{"compound": "Al3GaAs4", "space_group": "Pm-3m", "method": "GGA-PBE", "remark": "doubtful: it includes the strain energy of another functional's geometry", "mixing energy relative to AlAs and GaAs in the Fm-3m structure [meV atom⁻¹]": 3.005}
{"compound": "VCoSi", "space_group": "F-43m", "system": "Ti(V), 12.5% Ti-doped", "method": "GGA-PBE", "lattice constant a [Å]": 5.435, "mean dopant-site bond length (CN = 4) [Å]": 2.400, "volume change per atom [%]": 1.009}
{"compound": "beta-aluminum fluoride", "method": "LDA", "remark": "doubtful: it includes the strain energy of another functional's geometry", "ΔEf [eV/atom]": -3.8, "experiment": "AlF3 (R-3c): formation enthalpy = -1504 kJ/mol (298 K)"}
{"compound": "rhombohedral antimony selenide", "space_group": "R-3m", "system": "nanosheet, N = 2 layers", "method": "r2SCAN+D3(BJ)", "cleavage energy Ecl [J/m²]": 0.3}
{"compound": "Pb4SSe2Te", "system": "nanosheet", "method": "GGA-PBE", "remark": "doubtful", "ionisation energy [eV]": 4.5}
{"compound": "RuCuAl4(100) slab", "space_group": "I422", "system": "t_film = 8.9 Å", "method": "vdW-DF-C09", "workfunction [eV]": 4.2}
{"compound": "Au (gold)", "system": "(311)-oriented film, ca. 9 Å thick, outermost gold exchanged for aluminum", "method": "GGA-PBEsol", "⟨dNN⟩ [Å]": 2.595, "vertical distance between the top and bottom atoms [Å]": 6.462, "distance from a substituted site to the nearest host atom in the film [Å]": 2.534}
{"compound": "wurtzite cadmium sulfide", "space_group": "P63mc", "system": "V(S)^0, 36-site supercell, μ_Cd at the Cd-rich limit", "method": "GGA-PBEsol", "formation energy [eV]": 1.5}